{"formula": "As2Se3 in the amorphous state", "case": "reaction As-As + H2O → As-OH + H-As of one molecule with one As-As bond, at one 2.48 Å bond picked as typical, with the attacked As bonded to 2 Se and 1 As, and the leaving As to 2 Se and 1 As at angles of 87° and 88° to the bond, before the molecule comes", "xc": "r2SCAN+rVV10", "remark": "a learned potential made the glass", "Bader charge of the attacked As [e]": 0.36, "Bader charge of the leaving As [e]": 0.33}